DFT results

We ran r2SCAN+D3(BJ) on Nb2W2S5TeSe2 [Pm, #6] (+1.12% shear strain between [010] and [100]) and found that its density of states within about 0.4 eV of the Fermi level is 0.316 states/eV per atom, its energy relative to the unstrained cell is 0.542 meV/atom and its shear stress is 0.739 GPa. When CoNi3Si8 [Pmmm, #47] (+1% biaxial strain in the (001) plane) is calculated with vdW-DF2, the density of states within about 0.4 eV of the Fermi level is 0.222 states/eV per atom.